Relaxed structures from a DFT study of an ordered monolayer of the amine C12H27N (R-NH2 → RNH2*, R = dodecyl) on bare monoclinic ZrO2(001)

They can include metastable forms, forms that only their symmetry keeps from distorting, and reference structures, such as a clean host or a free molecule. Many lattices were held, and may come from another functional. Learned potentials proposed many of the starting structures, and made any amorphous part.

A slab (12 C, 27 H, 1 N, 16 O and 8 Zr atoms), relaxed in rev-vdW-DF2 with the first 6 atoms held:
64
Lattice="5.1277 0 0 0 5.2321 0 0 0 48" pbc="T T F"
O 4.068 3.734 1
O 1.314 1.067 1.239
Zr 2.827 5.001 1.896
Zr 0.121 2.426 2.085
O 1.55 3.726 2.686
O 3.697 1.302 2.989
O 3.971 3.986 3.605
O 0.921 1.593 3.998
Zr 2.511 2.829 4.509
Zr 4.815 0.219 4.836
O 1.273 4.209 5.317
O 3.249 1.305 5.78
O 3.648 3.869 6.238
O 0.489 0.982 6.714
Zr 2.109 4.987 7.173
Zr 4.374 2.37 7.532
O 0.893 3.567 7.945
O 2.863 1.243 8.456
O 3.271 3.934 8.964
O 0.128 1.554 9.409
Zr 1.661 2.802 9.842
Zr 4.012 0.206 10.202
O 0.609 4.273 10.695
O 2.834 1.67 11.085
H 3.187 3.338 12.023
N 3.37 4.343 12.236
H 2.475 4.783 12.486
H 0.224 0.986 12.818
H 0.058 3.751 13.053
C 4.335 4.381 13.357
C 4.839 0.547 13.697
H 3.988 1.214 13.932
H 3.885 3.925 14.261
H 1.753 2.326 14.477
H 1.527 5.045 14.622
C 0.683 0.485 14.878
C 1.239 1.835 15.328
H 0.403 2.504 15.61
H 0.178 0.002 15.738
H 3.059 1.062 16.212
H 3.217 3.593 16.23
C 2.203 1.7 16.509
C 2.726 3.031 17.047
H 1.696 1.152 17.329
H 1.874 3.659 17.372
H 4.554 2.226 17.881
H 4.757 4.737 17.918
C 3.71 2.865 18.206
C 4.253 4.19 18.74
H 3.216 2.312 19.029
H 3.409 4.835 19.055
H 1.168 0.648 19.609
H 0.938 3.368 19.592
C 0.1 4.02 19.906
C 0.654 0.111 20.433
H 4.943 0.765 20.74
H 4.722 3.482 20.732
H 2.693 1.826 21.33
H 2.461 4.527 21.298
C 1.621 5.177 21.606
C 2.161 1.277 22.125
H 1.107 4.641 22.425
H 1.343 1.926 22.478
H 2.863 1.135 22.962

A slab (12 C, 27 H, 1 N, 16 O and 8 Zr atoms), relaxed in rev-vdW-DF2 with the first 6 atoms held:
64
Lattice="5.1277 0 0 0 5.2321 0 0 0 48" pbc="T T F"
O 4.068 3.734 1
O 1.314 1.067 1.239
Zr 2.827 5.001 1.896
Zr 0.121 2.426 2.085
O 1.55 3.726 2.686
O 3.697 1.302 2.989
O 3.97 3.986 3.605
O 0.922 1.591 3.997
Zr 2.51 2.829 4.509
Zr 4.814 0.22 4.835
O 1.269 4.206 5.318
O 3.248 1.305 5.779
O 3.645 3.869 6.237
O 0.491 0.988 6.711
Zr 2.107 4.986 7.172
Zr 4.374 2.37 7.531
O 0.884 3.576 7.953
O 2.864 1.241 8.454
O 3.26 3.932 8.957
O 0.129 1.556 9.406
Zr 1.654 2.807 9.848
Zr 3.999 0.208 10.191
O 0.59 4.271 10.707
O 2.831 1.668 11.081
H 3.214 3.329 12.056
N 3.28 4.358 12.19
H 2.328 4.72 12.329
H 4.932 0.171 13.044
H 0.281 2.944 12.957
C 4.174 4.653 13.341
C 4.873 3.386 13.818
H 4.107 2.649 14.127
H 3.588 5.101 14.164
H 1.917 1.861 14.594
H 1.5 4.346 14.653
C 0.722 3.624 14.966
C 1.384 2.332 15.445
H 0.598 1.611 15.744
H 0.194 4.1 15.816
H 3.485 0.722 16.295
H 3.159 3.229 16.308
C 2.35 2.537 16.611
C 2.959 1.234 17.125
H 2.147 0.546 17.433
H 1.819 3.043 17.441
H 4.751 2.102 17.979
H 5.034 4.825 17.986
C 3.929 1.428 18.29
C 4.513 0.117 18.813
H 3.409 1.952 19.116
H 3.689 4.676 19.119
H 1.18 0.97 19.672
H 1.455 3.694 19.677
C 0.354 0.3 19.981
C 0.932 4.217 20.502
H 4.963 0.823 20.808
H 0.104 3.547 20.804
H 2.996 2.529 21.399
H 2.725 5.055 21.373
C 1.894 4.392 21.677
C 2.451 3.067 22.193
H 1.641 2.404 22.539
H 1.371 4.919 22.497
H 3.147 3.215 23.034

A slab (12 C, 27 H, 1 N, 16 O and 8 Zr atoms), relaxed in rev-vdW-DF2 with the first 6 atoms held:
64
Lattice="5.1277 0 0 0 5.2321 0 0 0 48" pbc="T T F"
O 4.068 3.734 1
O 1.314 1.067 1.239
Zr 2.827 5.001 1.896
Zr 0.121 2.426 2.085
O 1.55 3.726 2.686
O 3.697 1.302 2.989
O 3.97 3.986 3.605
O 0.922 1.591 3.996
Zr 2.509 2.83 4.509
Zr 4.814 0.22 4.834
O 1.271 4.208 5.318
O 3.249 1.306 5.777
O 3.646 3.87 6.238
O 0.493 0.989 6.709
Zr 2.108 4.988 7.173
Zr 4.376 2.371 7.53
O 0.888 3.574 7.951
O 2.865 1.245 8.451
O 3.269 3.937 8.968
O 0.128 1.548 9.406
Zr 1.662 2.806 9.845
Zr 3.995 0.223 10.199
O 0.621 4.267 10.708
O 2.832 1.67 11.074
H 3.01 3.49 12.218
N 3.59 4.338 12.313
H 4.555 3.986 12.404
H 4.69 1.426 13.024
H 2.348 0.554 13.176
C 3.206 5.163 13.477
C 4.374 0.817 13.894
H 0.113 0.179 14.159
H 2.899 4.527 14.33
H 0.456 3.197 14.645
H 3.192 2.39 14.786
C 4.041 1.737 15.064
C 0.101 2.593 15.504
H 0.946 1.932 15.775
H 3.691 1.133 15.924
H 1.333 4.97 16.285
H 4.066 4.177 16.412
C 4.909 3.514 16.681
C 0.969 4.361 17.136
H 1.81 3.697 17.414
H 4.551 2.904 17.533
H 2.195 1.505 17.939
H 4.93 0.715 18.031
C 0.639 0.047 18.312
C 1.825 0.889 18.783
H 2.663 0.221 19.058
H 0.267 4.669 19.158
H 3.046 3.264 19.618
H 0.658 2.471 19.688
C 1.492 1.798 19.965
C 2.679 2.63 20.449
H 3.516 1.955 20.709
H 1.114 1.182 20.805
H 3.937 4.976 21.334
H 1.518 4.19 21.39
C 2.351 3.513 21.652
C 3.548 4.328 22.138
H 1.977 2.876 22.476
H 4.371 3.67 22.46
H 3.283 4.976 22.989

A slab (24 C, 54 H, 2 N, 48 O and 24 Zr atoms), relaxed in rev-vdW-DF2 with the first 18 atoms held:
152
Lattice="-10.2553 5.2321 0 -5.1277 -5.2321 0 0 0 48" pbc="T T F"
O -11.315 -1.499 1
O -6.187 -1.498 1
O -11.315 3.734 1
O -14.069 1.067 1.239
O -8.942 1.067 1.239
O -3.814 1.067 1.239
Zr -12.556 -0.231 1.896
Zr -7.429 -0.231 1.896
Zr -2.301 -0.231 1.896
Zr -5.007 -2.806 2.085
Zr -10.134 2.426 2.085
Zr -5.007 2.426 2.085
O -8.705 -1.506 2.686
O -3.577 -1.506 2.686
O -8.705 3.726 2.686
O -6.558 -3.93 2.989
O -11.686 1.302 2.989
O -6.558 1.302 2.989
O -11.412 -1.256 3.605
O -6.284 -1.245 3.615
O -11.408 3.999 3.572
O -4.211 -3.64 3.992
O -9.319 1.576 3.987
O -4.208 1.57 4.016
Zr -7.722 -2.443 4.516
Zr -2.611 -2.404 4.476
Zr -7.734 2.814 4.509
Zr -5.454 -5.005 4.838
Zr -10.54 0.201 4.815
Zr -5.44 0.199 4.868
O -8.994 -1.091 5.339
O -8.986 4.205 5.312
O -3.873 -1.06 5.362
O -12.113 1.286 5.711
O -7.04 -3.976 5.788
O -7.022 1.27 5.787
O -1.462 -1.372 6.119
O -11.743 -1.404 6.246
O -6.6 -1.414 6.244
O -4.63 -4.195 6.725
O -9.744 0.963 6.686
O -4.673 0.968 6.804
Zr -13.234 -0.18 7.106
Zr -8.157 -0.323 7.15
Zr -2.982 -0.266 7.16
Zr -10.928 2.443 7.434
Zr -5.94 2.341 7.581
Zr -5.816 -2.814 7.687
O -9.499 -1.628 8.02
O -9.36 3.72 7.959
O -4.222 -1.6 8.084
O -12.432 1.304 8.326
O -7.557 1.287 8.418
O -7.48 -3.965 8.521
O -1.738 -1.303 8.697
O -7.034 -1.286 8.891
O -12.148 -1.243 9.034
O -10.125 1.74 9.386
O -5.048 -3.546 9.568
O -5.255 1.607 9.675
Zr -3.186 -2.641 9.774
Zr -8.599 -2.509 9.826
Zr -8.828 3.181 9.93
Zr -11.08 0.14 10.126
Zr -6.944 0.461 10.215
Zr -1.426 0.155 10.263
O -9 -0.643 10.607
O -12.472 1.217 10.949
O -10.023 4.387 10.899
O -2.955 -1.057 10.959
O -7.466 -3.455 11.154
O -7.778 1.96 11.188
H -6.059 -1.896 11.366
H -4.752 -0.877 11.548
N -5.786 -0.945 11.685
H -6.509 3.246 11.917
N -11.286 -1.043 12.179
H -10.316 -1.161 12.497
H -13.154 -0.386 12.893
H -3.416 0.162 12.956
C -6.114 -0.867 13.14
H -7.21 -0.763 13.237
H -11.773 1.586 13.218
C -12.141 -0.543 13.296
H -5.643 1.236 13.342
H -9.494 0.682 13.435
H -5.838 -1.822 13.619
C -5.401 0.278 13.846
C -11.615 0.748 13.917
H -6.391 -4.06 14.01
C -3.883 0.115 13.953
H -12.198 -1.329 14.069
C -10.143 0.688 14.334
H -3.655 -0.892 14.355
H -8.618 -3.05 14.456
H -7.665 1.876 14.618
H -9.965 2.815 14.701
H -12.238 0.953 14.808
H -9.939 -0.258 14.877
H -5.83 0.354 14.861
C -3.255 1.173 14.856
C -6.867 -4.191 15.002
H -4.309 -3.078 15.129
C -9.726 1.865 15.219
H -1.485 0.013 15.328
C -8.24 1.828 15.562
H -6.607 -2.162 15.708
H -10.866 -2.274 15.751
H -3.722 1.129 15.86
C -6.292 -3.184 15.998
H -7.995 0.845 16.013
C -4.77 -3.22 16.128
H -10.328 1.856 16.147
H -8.053 3.924 16.092
H -2.237 -2.053 16.279
H -4.451 -4.225 16.468
C -7.765 2.936 16.503
H -4.539 -1.157 16.735
C -6.254 2.894 16.729
H -8.833 -1.296 16.857
H -6.746 -3.357 16.993
C -4.235 -2.161 17.092
H -5.976 1.906 17.145
H -11.096 -0.248 17.219
C -2.719 -2.195 17.265
H -10.489 4.257 17.366
H -8.288 2.85 17.474
C -10.844 -1.24 17.644
H -12.668 2.03 17.613
C -9.332 -1.343 17.845
H -6.771 -0.282 17.874
H -2.537 -0.139 17.911
H -4.719 -2.288 18.08
C -2.197 -1.141 18.241
H -9.087 -2.343 18.255
H -9.013 0.733 18.37
C -10.929 4.093 18.367
H -11.354 -1.29 18.626
H -10.59 3.089 18.686
C -8.741 -0.269 18.757
C -7.22 -0.367 18.881
H -5.603 -4.307 19.043
H -6.95 -1.377 19.244
H -2.652 -1.304 19.237
C -0.145 -0.085 19.338
H -14.426 -0.079 19.373
H -6.882 1.706 19.473
H -9.2 -0.343 19.761
H -5.517 0.622 19.836
C -6.617 0.689 19.806
H -0.513 -0.266 20.361
H -6.988 0.571 20.837

A slab (24 C, 54 H, 2 N, 48 O and 24 Zr atoms), relaxed in rev-vdW-DF2 with the first 18 atoms held:
152
Lattice="-10.2553 5.2321 0 -5.1277 -5.2321 0 0 0 48" pbc="T T F"
O -11.315 -1.499 1
O -6.187 -1.498 1
O -11.315 3.734 1
O -14.069 1.067 1.239
O -8.942 1.067 1.239
O -3.814 1.067 1.239
Zr -12.556 -0.231 1.896
Zr -7.429 -0.231 1.896
Zr -2.301 -0.231 1.896
Zr -5.007 -2.806 2.085
Zr -10.134 2.426 2.085
Zr -5.007 2.426 2.085
O -8.705 -1.506 2.686
O -3.577 -1.506 2.686
O -8.705 3.726 2.686
O -6.558 -3.93 2.989
O -11.686 1.302 2.989
O -6.558 1.302 2.989
O -11.411 -1.247 3.613
O -6.286 -1.236 3.587
O -11.411 3.974 3.604
O -4.189 -3.655 3.982
O -9.33 1.566 4.007
O -4.208 1.589 3.989
Zr -7.744 -2.406 4.489
Zr -2.61 -2.414 4.509
Zr -7.73 2.798 4.514
Zr -5.412 -5.029 4.813
Zr -5.458 0.233 4.837
Zr -10.563 0.201 4.86
O -3.863 -1.021 5.314
O -8.99 4.154 5.34
O -9.011 -1.079 5.386
O -6.982 -3.942 5.722
O -12.131 1.281 5.777
O -7.034 1.269 5.774
O -11.721 -1.392 6.241
O -6.6 -1.363 6.164
O -1.49 -1.392 6.244
O -4.608 -4.248 6.67
O -4.62 1.062 6.715
O -9.775 0.978 6.777
Zr -2.998 -0.196 7.115
Zr -13.281 -0.296 7.167
Zr -8.118 -0.257 7.179
Zr -5.819 -2.822 7.449
Zr -11.042 2.351 7.562
Zr -5.802 2.456 7.643
O -4.26 -1.527 7.956
O -9.468 3.6 8.011
O -9.37 -1.546 8.159
O -7.348 -3.93 8.334
O -12.632 1.294 8.421
O -7.386 1.266 8.482
O -6.907 -1.317 8.797
O -12.168 -1.271 8.876
O -1.884 -1.27 9.017
O -4.989 -3.587 9.34
O -4.97 1.637 9.537
O -10.245 1.55 9.615
Zr -8.291 -2.682 9.819
Zr -8.537 2.747 9.848
Zr -3.646 -2.193 9.887
Zr -0.81 0.06 10.165
Zr -6.37 0.197 10.193
Zr -11.833 0.424 10.227
O -9.234 4.44 10.659
O -4.797 -0.906 10.858
O -7.25 -3.914 10.989
O -7.384 1.716 11.119
O -12.859 1.861 11.145
N -8.04 -1.073 11.299
H -8.892 -0.488 11.285
O -11.218 -0.888 11.574
H -11.392 -1.843 11.728
H -11.932 3.251 12.03
N -1.365 -1.009 12.228
H -2.211 -0.498 12.518
H -4.113 1.737 12.62
C -7.621 -1.159 12.72
H -6.741 -1.825 12.768
H -9.722 3.762 13.019
H -7.297 -0.153 13.062
H -11.697 1.634 13.379
C -10.671 4.197 13.375
H -9.653 -1.126 13.468
C -8.928 -3.172 13.632
C -8.709 -1.662 13.677
H -0.2 0.011 13.657
H -7.952 -3.67 13.806
H -4.921 -0.451 13.829
H -12.475 -0.653 14.412
H -10.259 1.483 14.405
C -11.287 1.895 14.373
H -5.835 1.865 14.359
C -11.235 3.416 14.561
H -8.411 -1.384 14.705
C -4.815 1.551 14.654
H -2.001 -1.443 14.768
C -4.762 0.032 14.814
H -5.89 -2.503 14.974
H -3.74 -0.253 15.132
H -13.198 1.597 15.319
C -12.167 -0.297 15.415
C -12.159 1.231 15.441
H -6.785 -0.204 15.54
H -8.27 2.429 15.534
H -10.64 3.651 15.46
H -11.139 -0.677 15.571
H -4.621 2.024 15.637
C -5.764 -0.518 15.827
C -5.712 -2.039 15.965
H -1.699 0.662 16.107
H -4.69 -2.345 16.262
H -14.121 -0.497 16.315
H -11.836 1.572 16.444
C -13.095 -0.879 16.484
C -7.994 2.825 16.532
H -7.739 -2.293 16.677
H -9.196 0.326 16.661
H -6.973 2.448 16.733
H -5.575 -0.054 16.815
C -6.717 -2.596 16.972
C -6.66 -4.117 17.104
H -2.697 -1.407 17.18
H -5.64 -4.421 17.411
H -9.98 2.62 17.374
H -12.795 -0.491 17.477
C -8.952 2.266 17.585
H -10.174 -1.738 17.716
C -8.948 0.74 17.659
H -3.568 0.867 17.797
H -7.922 0.39 17.885
H -6.538 -2.134 17.962
C -2.55 0.544 18.092
C -2.513 -0.982 18.184
H -1.493 -1.304 18.467
H -10.938 0.536 18.49
H -8.689 2.681 18.577
C -9.921 -1.362 18.726
C -9.914 0.168 18.697
H -8.898 -1.723 18.936
H -4.55 -1.239 18.916
H -2.373 0.978 19.096
H -3.506 -2.655 19.186
C -3.526 -1.553 19.175
H -11.92 -1.607 19.566
H -9.649 0.555 19.699
H -5.763 2.182 19.722
C -10.889 -1.949 19.751
H -3.321 -1.203 20.199
H -10.618 -1.641 20.774

A slab (24 C, 54 H, 2 N, 48 O and 24 Zr atoms), relaxed in rev-vdW-DF2 with the first 18 atoms held:
152
Lattice="-10.2553 5.2321 0 -5.1277 -5.2321 0 0 0 48" pbc="T T F"
O -11.315 -1.499 1
O -6.187 -1.498 1
O -11.315 3.734 1
O -14.069 1.067 1.239
O -8.942 1.067 1.239
O -3.814 1.067 1.239
Zr -12.556 -0.231 1.896
Zr -7.429 -0.231 1.896
Zr -2.301 -0.231 1.896
Zr -5.007 -2.806 2.085
Zr -10.134 2.426 2.085
Zr -5.007 2.426 2.085
O -8.705 -1.506 2.686
O -3.577 -1.506 2.686
O -8.705 3.726 2.686
O -6.558 -3.93 2.989
O -11.686 1.302 2.989
O -6.558 1.302 2.989
O -11.418 -1.246 3.616
O -6.287 -1.244 3.607
O -11.412 3.982 3.603
O -4.199 -3.648 3.989
O -9.327 1.583 3.99
O -4.207 1.594 3.995
Zr -7.751 -2.398 4.508
Zr -2.618 -2.402 4.508
Zr -7.75 2.828 4.518
Zr -5.438 -5.014 4.829
Zr -10.568 0.224 4.837
Zr -5.445 0.227 4.835
O -8.998 -1.037 5.338
O -3.858 -1.016 5.312
O -8.999 4.184 5.343
O -6.999 -3.918 5.769
O -12.127 1.308 5.773
O -7.003 1.313 5.781
O -1.481 -1.357 6.233
O -6.613 -1.346 6.235
O -11.743 -1.355 6.267
O -4.625 -4.233 6.684
O -9.741 1.016 6.7
O -4.632 1.002 6.714
Zr -13.282 -0.239 7.188
Zr -8.153 -0.243 7.185
Zr -3.02 -0.243 7.166
Zr -5.871 -2.849 7.501
Zr -10.995 2.38 7.529
Zr -5.874 2.374 7.551
O -4.231 -1.666 7.926
O -9.378 -1.639 7.995
O -9.409 3.635 8.026
O -7.374 -3.977 8.439
O -12.49 1.247 8.436
O -7.377 1.236 8.459
O -1.873 -1.292 8.949
O -12.163 -1.294 9.011
O -6.991 -1.317 8.963
O -4.95 -3.712 9.342
O -10.095 1.536 9.395
O -4.988 1.564 9.422
Zr -3.439 -2.427 9.839
Zr -8.576 -2.444 9.877
Zr -8.641 2.826 9.915
Zr -1.08 0.239 10.131
Zr -11.36 0.2 10.211
Zr -6.262 0.207 10.185
O -4.545 -0.977 10.629
O -9.638 -0.996 10.736
O -9.816 4.224 10.832
O -12.543 1.637 11.046
O -7.394 -3.686 11.101
O -7.454 1.657 11.077
H -6.999 3.315 12.137
H -6.916 -1.877 12.216
N -12.117 -0.883 12.214
N -6.92 -0.843 12.208
H -13.087 -0.57 12.351
H -7.876 -0.516 12.389
H -4.723 -2.006 12.726
H -5.373 0.533 12.716
H -9.897 -2.092 13.006
H -10.568 0.347 13.011
C -5.929 -0.306 13.185
C -11.244 -0.463 13.349
H -2.378 -2.415 13.361
H -3.241 -0.066 13.365
C -4.932 -1.379 13.608
C -10.408 -1.628 13.869
H -10.116 2.424 14.048
C -3.609 -0.802 14.107
H -0.85 -0.543 14.15
H -6.454 0.13 14.053
H -11.862 -0.031 14.156
C -2.548 -1.881 14.316
H -5.951 2.835 14.297
H -7.968 -2.775 14.427
H -5.385 -2.032 14.373
H -8.762 -0.372 14.49
C -11.481 3.907 14.841
C -9.37 -1.2 14.905
H -2.929 -2.64 15.03
C -10.411 2.834 15.034
H -3.766 -0.242 15.051
H -8.655 4.104 15.185
C -8.446 -2.343 15.329
H -7.739 1.797 15.258
H -10.851 1.989 15.602
H -6.038 -3.528 15.738
H -9.048 -3.162 15.766
H -9.874 -0.775 15.795
H -1.404 -0.818 15.809
C -9.179 3.333 15.785
H -6.8 -1.063 15.886
C -8.206 2.219 16.171
C -7.36 -1.915 16.316
H -8.777 1.388 16.627
C -6.37 -3.028 16.669
H -11.658 -1.744 16.693
H -5.696 1.099 16.719
H -14.064 1.175 16.706
H -9.511 3.849 16.707
H -4.695 -1.681 16.841
C -7.124 2.673 17.148
H -7.824 -1.523 17.241
H -6.878 -3.811 17.264
C -5.143 -2.512 17.421
H -2.404 -2.193 17.646
H -11.702 0.703 17.577
C -6.189 1.553 17.602
C -4.068 -3.572 17.668
H -7.612 3.119 18.037
H -9.66 -2.397 18.123
H -6.784 0.742 18.063
H -3.702 0.418 18.201
H -4.475 -4.376 18.314
C -13.053 2.235 18.299
H -5.457 -2.07 18.386
H -9.34 0.184 18.529
C -11.955 1.198 18.536
H -10.277 2.557 18.461
C -5.124 2.027 18.59
C -4.194 0.909 19.057
C -10.683 1.791 19.147
H -12.34 0.397 19.197
H -3.053 -2.509 19.259
C -9.613 0.74 19.442
H -5.623 2.487 19.464
H -4.753 0.131 19.603
H -3.406 1.287 19.727
H -8.693 1.196 19.843
H -10.943 2.325 20.079
H -9.973 0.003 20.179
